First-principles data

Within TASK on r²SCAN geometries, MgZnO2 (Pmc21) with 12.5% of the Mg sites occupied by In (2.6×10²¹ cm⁻³) (long-range-ordered alloy, regularly spaced neutral dopants, constrained to the pristine r2SCAN cell, no SO coupling) (remark: not checked against measurements) is found to have a Fermi level position above the CBM (pristine host, same electron density, compensating jellium) of 1.511 eV.
Within TASK on r²SCAN geometries, F-43m AlP with [S_P] = 1.5×10²¹ cm⁻³ (6.25% of P sites) (neutral dopants arranged periodically, fixed undoped r2SCAN cell, without spin-orbit interaction) (remark: not checked against measurements) is found to have an EF relative to the CB edge (undoped host, rigid bands, equal number of added electrons) of 0.550 eV and a g(EF) of the undoped host in the rigid-band model at equal electron concentration of 5.1e+21 per eV per cm³.
Within HSE06 on r²SCAN geometries, BAs (F-43m) with Si replacing 1.56% of the B atoms (5.7×10²⁰ cm⁻³) (neutral dopants arranged periodically, fixed undoped r2SCAN cell, without spin-orbit interaction) (remark: not checked against measurements) is found to have an EF relative to the CB edge (undoped host, rigid bands, equal number of added electrons) of 0.205 eV and a g(EF) of the undoped host in the rigid-band model at equal electron concentration of 4.5e+21 per eV per cm³.
GaSb (F-43m) with S replacing 1.56% of the Sb atoms (2.7×10²⁰ cm⁻³) (regular array of uncharged dopant atoms, r2SCAN+rVV10-optimized cell of the undoped host, spin-orbit effects omitted) was studied in LAK on r²SCAN geometries (remark: not checked against measurements), where its EF relative to the CB edge (undoped host, rigid bands, equal number of added electrons) equals 0.349 eV and its g(EF) of the undoped host in the rigid-band model at equal electron concentration equals 2e+21 per eV per cm³.
Within TASK on r²SCAN geometries, Al-doped wurtzite CdS (P6₃mc) with Al on 2.78% of the Cd sites (5.5×10²⁰ cm⁻³) (regular array of uncharged dopant atoms, r2SCAN+rVV10-optimized cell of the undoped host, spin-orbit effects omitted) (remark: not checked against measurements) is found to have a Fermi level position above the CBM (pristine host, same electron density, compensating jellium) of 0.829 eV.
Within r²SCAN, ZnO (space group P6_3mc) doped with 8.8×10²⁰ cm⁻³ of Ce replacing 2.08% of the Zn atoms (neutral dopant superlattice, lattice fixed at the undoped r2SCAN value, Cs site, without SOC) (remark: not checked against measurements; another form is close in energy, and other methods may prefer it; the relaxation didn't fully converge) is found to have a Fermi level position above the CBM (pristine host, same electron density, compensating jellium) of 1.064 eV.
Within LAK on r²SCAN geometries, Te-doped InN (P63mc, 6.25% of N sites substituted, 2.0×10²¹ cm⁻³) (neutral dopants arranged periodically, fixed undoped r2SCAN cell, without spin-orbit interaction) (remark: not checked against measurements) is found to have a Fermi level position with respect to the conduction band edge (EF − Ec) of 1.917 eV.
MgZnO2 (Pmc21) with In on 3.12% of the Mg sites (6.6×10²⁰ cm⁻³) (ordered alloy, periodic array of neutral dopants, at the undoped r2SCAN lattice, no spin-orbit coupling) was studied in r²SCAN (remark: not checked against measurements), where its Fermi level position above the CBM (pristine host, same electron density, compensating jellium) equals 0.754 eV.